{"compound": "Hf₂O₇Sc₂", "space_group": "C2/m", "method": "r2SCAN meta-GGA", "mean Bader charge (Sc) [e]": 2.14, "mean Bader charge (Hf) [e]": 2.63, "mean Bader charge (O) [e]": -1.36}
{"compound": "LaPd₂Si₂", "space_group": "P4/nmm", "method": "r2SCAN meta-GGA", "absorption of a small sphere in water (400 to 700 nm) [μm²/μm³]": 24, "absorption of a small sphere in water (700 to 1350 nm) [μm²/μm³]": 6.9}
{"compound": "Al₂AmSe₄", "space_group": "Cccm", "method": "r²SCAN+rVV10", "volume [Å³/atom]": 25.6}
{"compound": "VFeIrAl", "space_group": "F-43m", "method": "r2SCAN meta-GGA", "plasma frequency [eV]": 2.66, "rms Fermi velocity [×10⁵ m/s]": 3.05, "resistivity times mean free path [×10⁻¹⁶ Ω m²]": 22.1}
{"compound": "AlFeSi", "space_group": "I4mm", "method": "r2SCAN meta-GGA", "interband ε2 (3 eV)": 21, "interband ε2 (5 eV)": 19}
{"compound": "La5Y", "space_group": "Cmmm", "method": "r2SCAN meta-GGA", "log moment slope with log volume": 1.89, "hydrostatic bulk modulus [GPa]": 24.5}
{"compound": "CsF₅NiPd", "space_group": "Imma", "method": "r²SCAN+U", "elastic constant (C44) [GPa]": 38.3, "elastic constant (C55) [GPa]": 4.8, "elastic constant (C66) [GPa]": 12.1}
{"compound": "Ag₂HgS₂Se₂Sn", "space_group": "C2", "method": "r2SCAN meta-GGA", "r2SCAN gap without the coupling [eV]": 0.23}
{"compound": "BMgO₄Ti", "space_group": "Pmc2₁", "method": "r²SCAN+U", "electron mass (along b) [m_e]": 7.0, "electron mass (along a) [m_e]": 28}
{"compound": "AgHf₄N₃", "space_group": "R3̄m", "method": "r2SCAN meta-GGA", "permittivity at 633 nm (ε1)": -10, "permittivity at 633 nm (ε2)": 19}
{"compound": "La6Ge3TeS2", "space_group": "C2/m", "method": "r²SCAN+rVV10", "absorption of a small sphere in water (400 to 700 nm) [μm²/μm³]": 14, "absorption of a small sphere in water (700 to 1350 nm) [μm²/μm³]": 7.5}
{"compound": "ZrPS", "space_group": "Immm", "method": "HSE06 hybrid DFT", "calculated band gap [eV]": 0.00}
{"compound": "Ba2Ge3", "space_group": "Cmcm", "method": "r2SCAN meta-GGA", "wavelength (dip in reflectance) [nm]": 630, "reflectance (dip in reflectance) [%]": 35}
{"compound": "PdRhSnTi", "space_group": "I4̄m2", "method": "r2SCAN meta-GGA", "mean Bader basin volume (Ti) [Å³]": 10.1, "mean Bader basin volume (Rh) [Å³]": 18.7, "mean Bader basin volume (Pd) [Å³]": 17.8, "mean Bader basin volume (Sn) [Å³]": 17.3}
{"compound": "Ti4PdAu", "space_group": "P4/mmm", "method": "r2SCAN meta-GGA", "states at the Fermi level [per eV per atom]": 0.61}
{"compound": "O₂Rb₂Sn", "space_group": "P2₁2₁2₁", "method": "r2SCAN meta-GGA", "electron density of states mass [m_e]": 1.9, "effective density of conduction states at 300 K [per cm³]": 6.4e+19, "distance to the next conduction band [eV]": 0.00, "hole mass [m_e]": 2.0, "hole density of states mass [m_e]": 1.8, "effective density of valence states at 300 K [per cm³]": 6.3e+19}